First-principles data

At the r2SCAN+U level, Sr16Co7PtMo8O48 (space group No. 2) shows an E_hull (compound itself excluded from the hull) of 28 meV per atom. According to r2SCAN+rVV10, LiMg2Hg2AlS6 (space group P1) has an E_hull (compound itself excluded from the hull) of 60 meV per atom. At the r2SCAN level, NbPtAl (space group Cmcm) shows an E_hull (compound itself excluded from the hull) of 3 meV per atom, a cohesive energy Ec of 6.05 eV atom⁻¹ and a density of states at the Fermi energy of 0.34 per eV per atom. According to r2SCAN, Mg3Be4CdH16 (space group No. 81) has an E_hull (compound itself excluded from the hull) of 54 meV per atom. At the r2SCAN level, Bi2Zr5O13 (space group No. 2) (remark: with spin-orbit coupling) shows an E_hull (compound itself excluded from the hull) of 68 meV per atom. At the r2SCAN+rVV10 level, MgCdSiS4 (space group No. 82) shows an E_hull (compound itself excluded from the hull) of 39 meV per atom. According to r2SCAN, Ta2W2Co2PbSn (space group No. 63) has an E_hull (compound itself excluded from the hull) of 132 meV per atom and a density of states at the Fermi energy of 0.37 per eV per atom. At the r2SCAN level, LiAlSi2As4 (space group No. 7) shows an E_hull (compound itself excluded from the hull) of 19 meV per atom. According to r2SCAN+rVV10, LiCdGaO3 (space group No. 166) has an E_hull (compound itself excluded from the hull) of 229 meV per atom. At the r2SCAN level, LiZrTiTaC2S2 (space group No. 160) shows an E_hull (compound itself excluded from the hull) of 48 meV per atom and a cohesive energy Ec of 6.41 eV atom⁻¹. According to r2SCAN+U, LaBi7Fe6(BO3)14 (space group No. 148) (remark: with spin-orbit coupling) has an E_hull (compound itself excluded from the hull) of 32 meV per atom. According to r2SCAN, Ta49Ni11Si12 (space group No. 89) has an E_hull (compound itself excluded from the hull) of 33 meV per atom and a density of states at the Fermi energy of 0.61 per eV per atom. According to r2SCAN+rVV10, BiSbO3 (space group No. 62) (remark: with spin-orbit coupling) has an E_hull (compound itself excluded from the hull) of 67 meV per atom. According to r2SCAN+rVV10, In19As14Te7 (space group P31m) has an E_hull (compound itself excluded from the hull) of 39 meV per atom. According to r2SCAN+rVV10, RbAsS6 (space group Pmn21) has an E_hull (compound itself excluded from the hull) of 48 meV per atom. According to r2SCAN+rVV10, Ba2BiInSeS4 (space group No. 36) has an E_hull (compound itself excluded from the hull) of -5 meV per atom. According to r2SCAN+rVV10, B5C6N5 (space group No. 8) has an E_hull (compound itself excluded from the hull) of 35 meV per atom, a cohesive energy Ec of 7.20 eV atom⁻¹ and a density of states at the Fermi energy of 0.03 per eV per atom. At the r2SCAN level, Zn8Ga4TaSb3N16 (space group No. 1) shows an E_hull (compound itself excluded from the hull) of 22 meV per atom. At the r2SCAN level, Sr3Ag2As3 (space group No. 63) shows an E_hull (compound itself excluded from the hull) of 50 meV per atom and a density of states at the Fermi energy of 0.31 per eV per atom. According to r2SCAN, CaOs2Ge2 (space group I4/mmm) (remark: with spin-orbit coupling) has an E_hull (compound itself excluded from the hull) of 63 meV per atom. At the r2SCAN level, thorium pyrophosphate (space group No. 63) shows an E_hull (compound itself excluded from the hull) of 14 meV per atom. At the HSE06 level, lithium bismuthate (space group No. 52) (remark: with spin-orbit coupling) shows an E_hull (compound itself excluded from the hull) of 35 meV per atom. According to r2SCAN, Y8Al3AsO19 (space group No. 4) has an E_hull (compound itself excluded from the hull) of 30 meV per atom. At the r2SCAN level, BeIn2O4 (space group Pnma) shows an E_hull (compound itself excluded from the hull) of 34 meV per atom. At the r2SCAN level, Lu17Al15O48 (space group No. 2) shows an E_hull (compound itself excluded from the hull) of 30 meV per atom. According to r2SCAN, Mn2Fe3Sb4 (space group No. 84) has an E_hull (compound itself excluded from the hull) of 120 meV per atom and a density of states at the Fermi energy of 0.54 per eV per atom. At the r2SCAN+rVV10 level, Sr4Hf3Si(BO3)8 (space group No. 2) shows an E_hull (compound itself excluded from the hull) of 37 meV per atom. According to r2SCAN, Li7AgCo8C32O32 (space group No. 160) has an E_hull (compound itself excluded from the hull) of 348 meV per atom. At the r2SCAN+rVV10 level, Hg2Mo3I8 (space group No. 2) shows an E_hull (compound itself excluded from the hull) of 7 meV per atom. According to r2SCAN, KAuC (space group No. 63) (remark: with spin-orbit coupling) has an E_hull (compound itself excluded from the hull) of 32 meV per atom. At the r2SCAN level, Cs2NiPt3Ge4 (space group No. 21) shows an E_hull (compound itself excluded from the hull) of 34 meV per atom and a density of states at the Fermi energy of 0.38 per eV per atom. According to r2SCAN, Ru3Nb5O16 (space group No. 113) has an E_hull (compound itself excluded from the hull) of 25 meV per atom and a density of states at the Fermi energy of 0.21 per eV per atom.